Q: What does GGA-PBE give for SnSi₂O₆ (space group C222, No. 21) (at a pressure of 4 GPa) (remark: doubtful)?
A: The lattice parameter c is 5.872 Å and the ⟨d⟩ from the Sn site to its 4 NNs is 1.929 Å.

Q: What does DFT-LDA give for TaNbP2 (space group Imm2) (+0.5% biaxial strain in the (010) plane)?
A: The energy difference ΔE with respect to the unstrained lattice is 0.746 meV/atom and the average in-plane stress (tensile positive) is 1.761 GPa.

Task: estimate the GGA-PBEsol result for RuPtInSb (space group Cm, No. 8) (+2.4% (001) biaxial strain).
Answer: average DOS within approximately ±0.2 eV of the Fermi level 0.497 states/eV per atom

Task: estimate the DFT-LDA result for HfZrO4 (space group Pmmn) (+1% uniaxial strain along [100]).
Answer: longest Zr–X distance (X = first-shell neighbor) 2.334 Å and mean lateral strain ε_lat -0.330 %

Q: What does WC give for MgPbN₂ (space group R-3m, No. 166)?
A: The bulk modulus is 133 GPa.

Task: estimate the DFT-LDA result for W3AlC2 (space group P63/mmc) (+2.25% biaxial strain in the (0001) plane).
Answer: lattice parameter a 3.087 Å, lattice parameter c 17.96 Å, density ρ 13.50 g/cm^3, mean distance to the closest neighbouring atom 2.221 Å, shortest W–neighbor distance in the first coordination shell 2.090 Å and longest W–X distance (X = first-shell neighbor) 2.181 Å

Q: What does MACE-MPA-0 (machine-learned potential) give for BFN (Ba₂FeNbO₆) (space group P4/mmm, No. 123) (-0.75% (001) biaxial strain)?
A: The energy difference ΔE with respect to the unstrained lattice is 1.277 meV/atom and the average in-plane stress (tensile positive) is -1.981 GPa.

Q: What does GGA-PBEsol give for an ultrathin sheet of BiSbS₃?
A: The average in-plane Young's modulus of the sheet is 71.99 N/m.

Task: estimate the RPBE result for Ga₆AlP₃As₄ (space group R3m, No. 160) (+2% (0001) biaxial strain).
Answer: harmonic mean of the directional hole effective masses 0.176 m0

Task: estimate the PET-OMat-S (machine-learned potential) result for Co2Ni2Cu (space group R-3m).
Answer: ΔEf 0.1 eV atom⁻¹

Task: estimate the GGA-PBEsol result for PtFe (space group Pm-3m, No. 221) (remark: not the ground state).
Answer: density ρ 15.14 g/cm^3, mean distance to the closest neighbouring atom 2.615 Å, lattice parameter a 3.019 Å and ⟨d⟩ from the Pt site to its 8 NNs 2.615 Å
As measured, PtFe (tetraferroplatinum, tetragonal, P4/mmm) has a density of 15.16 g/cm³.

Task: estimate the PET-MAD-S 1.6 (machine-learned potential) result for CdHgAsBr (space group R3m, No. 160) (remark: without LO-TO splitting).
Answer: highest Γ-point phonon frequency 213 1/cm

Q: What does GGA-PBEsol give for ordered Ge₀.₂₅Si₀.₇₅ (space group P3m1, No. 156) (at a pressure of 0.5 GPa) (remark: doubtful: the gap is so narrow that the bands may be inverted)?
A: The harmonic mean of the directional hole effective masses is 0.203 m0.

Task: estimate the GGA-PBE result for GaSc₃O₆ (space group R-3, No. 148).
Answer: wavenumber of the lowest-lying optical phonon at the Brillouin zone centre (negative if imaginary) 159.7 1/cm, mean high-frequency relative permittivity 4.513, static refractive index n(0) averaged over directions 2.124 and extraordinary minus ordinary refractive index -0.110

Q: What does GGA-PBEsol give for BaFe₂S₄ (space group P6₃22, No. 182)?
A: The magnetic moment is 0.0 μB per atom.

Task: estimate the PET-OMat-S (machine-learned potential) result for InBN₂ (space group P-4m2, No. 115).
Answer: ΔEf 0.0 eV atom⁻¹